Calculated properties

r²SCAN+D3(BJ) gives C8H8BrNSe2 (space group P21) a heat of formation of -0.01 eV per atom. WC predicts that Hf2Ge (space group I4/mcm) (+1.5% uniaxial strain along [110]) has a density of electronic states g(E) within roughly 0.2 eV on either side of the Fermi level of 0.424 states/eV per atom. GGA-PBEsol predicts that Ba2LuRuO6 (space group Fm-3m) (started as P-1) (remark: not the ground state) has a heat of formation of -2.59 eV per atom. HSE predicts that cubic perovskite BaSiO3 has a calculated Eg^dir of 3.304 eV.